Computed values

When P42/nmc Nb4O5(201) on P42/mnm MgF2(110) is calculated with r²SCAN+rVV10 (remark: this method failed a lab check: work of separation), the ideal work of separation (W_sep) is 0.78 J m-2.
We ran r²SCAN+rVV10 on hexagonal Pd2Si(10-10) grown on cubic AlAs(110) (remark: this method failed a lab check: work of separation) and found that its ideal work of separation (W_sep) is 1.57 J m-2.
We ran r²SCAN+rVV10 on hexagonal NbN(10-11) grown on trigonal GeO2(10-10) (remark: this method failed a lab check: work of separation) and found that its ideal work of separation (W_sep) is 3.52 J m-2.
When fcc Co(100) grown on orthorhombic Ti9Se2(010) is calculated with r²SCAN+rVV10 (remark: the work of separation missed its lab check), the ideal work of separation (W_sep) is 2.83 J m-2.
We ran r²SCAN+rVV10 on orthorhombic PdGe(111) grown on hexagonal Pd2Ge(10-10) and found that its ideal work of separation (W_sep) is 2.68 J m-2, its shortest interfacial contact distance is 2.38 Å and its work function difference (film minus the substrate) is -0.25 eV.
We ran r²SCAN+rVV10 on P3121 GeO2(10-11) on P42/nmc HfO2(100) and found that its ideal work of separation (W_sep) is 1.47 J m-2.
When Cmcm Pd3S(001) on F-43m AlSb(110) is calculated with r²SCAN+rVV10 (remark: this method failed a lab check: work of separation), the ideal work of separation (W_sep) is 2.03 J m-2.
When Na(110) on rutile-type TiO2(110) is calculated with r²SCAN+rVV10 (remark: this method failed its lab check), the separation work is 1.43 J m-2, the work of adhesion (limited to the metal's work of cohesion) is 0.53 J m-2 and the contact angle (CA) is 0 °.
When 1T-PtTe2(0001) grown on cubic BP(111)B is calculated with r²SCAN+rVV10 (remark: this method failed a lab check: work of separation), the ideal work of separation (W_sep) is 0.67 J m-2.
We ran r²SCAN+rVV10 on Ir(001) on rutile-type TiO2(110) (remark: this method failed a lab check: a work of adhesion's change between two substrates) and found that its separation work is 1.13 J m-2, its work of adhesion (limited to the metal's work of cohesion) is 1.13 J m-2 and its contact angle (CA) is 133 °.
When tetragonal NbP(001) grown on tetragonal TaTe4(100) is calculated with r²SCAN+rVV10 (remark: the work of separation and contact potential missed their lab checks), the ideal work of separation (W_sep) is 0.70 J m-2, the shortest interfacial contact distance is 3.07 Å and the work function difference (film minus the substrate) is -0.34 eV.
We ran r²SCAN+rVV10 on P42/nmc HfO2(001) on C2/m In2Ge2O7(010) and found that its ideal work of separation (W_sep) is 1.76 J m-2 and its interface dipole (ID) is 0.60 eV.
We ran r²SCAN+rVV10 on tetragonal Cu2HgSiTe4(110) grown on cuprite Cu2O(110) and found that its ideal work of separation (W_sep) is 0.86 J m-2 and its interface dipole (ID) is 0.66 eV.
We ran r²SCAN+rVV10 on cubic LuPd(110) grown on orthorhombic FeB(001) and found that its ideal work of separation (W_sep) is 3.08 J m-2, its shortest interfacial contact distance is 2.32 Å and its work function difference (film minus the substrate) is -1.13 eV.
When R-3m CuRhO2(10-14) on P-421m BaS3(100) is calculated with r²SCAN+rVV10, the ideal work of separation (W_sep) is 1.50 J m-2 and the interface dipole (ID) is 1.73 eV.
When cubic RbCaF3(100) grown on sillenite Bi12GeO20(100) is calculated with r²SCAN+rVV10, the ideal work of separation (W_sep) is 0.57 J m-2 and the interface dipole (ID) is 0.07 eV.
When tetragonal MoO2(100) grown on tetragonal NbP(001) is calculated with r²SCAN+rVV10 (remark: the work of separation and contact potential missed their lab checks), the ideal work of separation (W_sep) is 1.80 J m-2 and the work function difference (film minus the substrate) is 1.10 eV.
When I41/amd YSi2(001) on I41md NbAs(001) is calculated with r²SCAN+rVV10 (remark: the work of separation and contact potential missed their lab checks), the ideal work of separation (W_sep) is 1.74 J m-2 and the work function difference (film minus the substrate) is 0.09 eV.
We ran r²SCAN+rVV10 on tetragonal SnO(001) grown on SiO2(001) (P43212) and found that its ideal work of separation (W_sep) is 0.40 J m-2, its shortest interfacial contact distance is 2.30 Å and its interface dipole (ID) is -0.92 eV.
We ran r²SCAN+rVV10 on cubic SiC2N4(100) grown on tetragonal SnF4(001) and found that its ideal work of separation (W_sep) is 0.34 J m-2.
We ran r²SCAN+rVV10 on tetragonal TaAs(001) grown on chalcopyrite AgAlTe2(110) (remark: this method failed a lab check: work of separation) and found that its ideal work of separation (W_sep) is 0.28 J m-2.
When tetragonal Hf3Te2(001) grown on sulvanite-type Cu3VSe4(100) is calculated with r²SCAN+rVV10 (remark: this method failed a lab check: work of separation), the ideal work of separation (W_sep) is 0.35 J m-2.
When cubic C(110) grown on tetragonal CdZnTe2(100) [zincblende (110)] is calculated with r²SCAN+rVV10, the ideal work of separation (W_sep) is 1.15 J m-2 and the interface dipole (ID) is 1.13 eV.
We ran r²SCAN+rVV10 on P63mc ZnO(10-10) on P3221 SiO2(10-10) and found that its ideal work of separation (W_sep) is 1.91 J m-2 and its interface dipole (ID) is -0.56 eV.